Computed values

| crystal | space group | method | R(450 nm) [%] | R(550 nm) [%] | R(633 nm) [%] | R(650 nm) [%] |
|---|---|---|---|---|---|---|
| Sn4AuCo2 | R-3m | r2SCAN | 54 | 53 | 52 | 52 |
| AlMg2Ca5 | Pbam | r2SCAN | 59 | 67 | 67 | 68 |
| Cu2PtIr3B3 | Amm2 | r2SCAN | 49 | 51 | 53 | 54 |
| Sn2CaAs2 | R-3m | r²SCAN+rVV10 | 54 | 46 | 45 | 45 |
| Al2Cu3 | R-3m | r2SCAN | 65 | 63 | 62 | 61 |
| Ga2AgSr | R-3m | r2SCAN | 39 | 45 | 50 | 51 |
| BiSn2Ga2 | P4/mbm | r²SCAN+rVV10 | 83 | 85 | 87 | 87 |
| ZrSb | P63/mmc | r²SCAN+rVV10 | 43 | 42 | 45 | 47 |
| RhNi3 | C2/m | r2SCAN | 71 | 69 | 70 | 70 |
| ZnYCa2 | P4mm | r2SCAN | 51 | 60 | 68 | 68 |
| Pd2Mg9Y3 | Immm | r2SCAN | 55 | 57 | 66 | 67 |
| Cu3PdBa2Ge4 | P-4m2 | r2SCAN | 34 | 55 | 62 | 62 |